DFT results

crystal; symmetry; case; method; remark; result
ZrSnTe₂S₂; -; freestanding sheet; r²SCAN; -; density of states within about 0.4 eV of the Fermi level 0.182 states/eV per atom
HfCoGe₂; P4/nmm, tetragonal; titanium replacing hafnium, sublattice concentration 1/8; GGA-PBEsol; -; density of states within about 0.4 eV of the Fermi level 0.554 states/eV per atom
AgInSe₂; R3̄m, rhombohedral; copper replacing silver, sublattice concentration 1/7; HSE; -; density of states within about 0.4 eV of the Fermi level 0.253 states/eV per atom
Cr₄Ga; I4/m, tetragonal; -; LDA; -; density of states within about 0.4 eV of the Fermi level 0.711 states/eV per atom
Ba₂Rh; P3̄m1, trigonal; neutral rhodium vacancy defect, calculated in a cell of 27 atoms; r²SCAN; -; density of states within about 0.4 eV of the Fermi level 0.663 states/eV per atom
RhPd₇; Fm3̄m, cubic; neutral boron at an interstitial site, calculated in a cell of 32 atoms; r²SCAN; -; density of states within about 0.4 eV of the Fermi level 1.492 states/eV per atom
GeSi3C3Sn; P3m1; -; GGA-PBEsol; -; density of states within about 0.4 eV of the Fermi level 0.159 states/eV per atom
Mn₃Cu₄Ge₂; P6̄2m, hexagonal; -; HSE; -; "density of states within about 0.4 eV of the Fermi level 0.243 states/eV per atom; spin polarisation near the Fermi level -13.36 %; largest spin moment on one atom 3.905 μB"
RhCoNiAl₃; P3m1, trigonal; indium replacing aluminum (next to 6 Al, 3 Co, 2 Ni and 3 Rh), 5.56% In substitution; r²SCAN; -; "density of states within about 0.4 eV of the Fermi level 0.301 states/eV per atom; spin polarisation near the Fermi level 24.61 %; largest spin moment on one atom 1.160 μB"
LiRaAgAs₂; I4̄m2, tetragonal; sulfur replacing arsenic, sublattice concentration 1/10; r²SCAN+SOC; -; density of states within about 0.4 eV of the Fermi level 0.202 states/eV per atom
Pt₃AuZn₂; P4/mmm, tetragonal; neutral oxygen at an interstitial site, calculated in a cell of 24 atoms; optPBE-vdW; -; density of states within about 0.4 eV of the Fermi level 0.368 states/eV per atom
Ba2UCoO6; Fm-3m; -; HSEsol; doubtful; "density of states within about 0.4 eV of the Fermi level 0.355 states/eV per atom; spin polarisation near the Fermi level -100 %"
Ni₃CuAl₄; Pmmm, orthorhombic; gold replacing copper, sublattice concentration 1/4; HSE12; -; density of states within about 0.4 eV of the Fermi level 0.223 states/eV per atom
Ti₂InN MAX phase; -; chromium replacing titanium, sublattice concentration 1/16; HISS; -; "density of states within about 0.4 eV of the Fermi level 0.266 states/eV per atom; spin polarisation near the Fermi level 0.47 %; net spin moment of the cell 0.976 μB; largest spin moment on one atom 2.924 μB"
Sc₈As₃Te₃Se; R3̄m, rhombohedral; -; r²SCAN+D3(BJ)+SOC; -; density of states within about 0.4 eV of the Fermi level 0.528 states/eV per atom
AgMnTiS4; Imma; neutral Mn interstitial, 28-atom cell; HSE; -; "density of states within about 0.4 eV of the Fermi level 0.167 states/eV per atom; spin polarisation near the Fermi level 8.53 %; net spin moment of the cell 5.32 μB; largest spin moment on one atom 4.237 μB"